{"compound": "Al4FeHf3", "space_group": "P4/mmm, #123", "method": "r2SCAN", "volume [Å³ per atom]": 17}